First-principles data

| Compound | System | Method | Remark | ⁷¹Ga quadrupole coupling constant (C_Q) [MHz] |
|---|---|---|---|---|
| low-density amorphous structure of InGaZnO4 at 5.53 grams per cubic centimetre | Ga atom (bonded to 5 O at 1.84 to 2.27 Å), defect-free, quenched sample 1 | LAK on r2SCAN geometries | such values missed their lab check; a learned potential made the glass | -20.8 |